| formula | space group | case | functional | remark | result |
|---|---|---|---|---|---|
| HfCo | Pnma | - | r2SCAN | - | modulus of rigidity 56 GPa; E 153 GPa |
| RbRu2O5F | No. 109 | - | a study of an altermagnet's splitting in HSE06 (with r²SCAN's k-mesh correction) | from a coarse k-mesh | average altermagnetic spin splitting (HSE06) 0.063 eV |
| CaY2SnTe2 | P-3m1 | - | r2SCAN | - | formation energy per atom -1.48 eV/atom |
| Cs4BaU3O12 | No. 229 | - | r2SCAN | - | formation energy per atom -2.98 eV/atom |
| Na3Nb2O4 | No. 166 | - | r2SCAN | - | formation energy per atom -2.13 eV/atom |
| Eu3Al2P4 | No. 15 | U: 5, valence: 2 | r²SCAN+U, with Eu²⁺ and U = 5 eV | - | position of the highest occupied 4f level (r2SCAN+U) -1.0 eV; bottom of the unoccupied 4f states (r2SCAN+U) 9.1 eV |
| TaNbOs | No. 65 | - | r2SCAN | - | formation energy per atom -0.28 eV/atom |
| MnFeF6 | No. 14 | - | r²SCAN+U | - | theoretical minimum direct band gap 1.71 eV |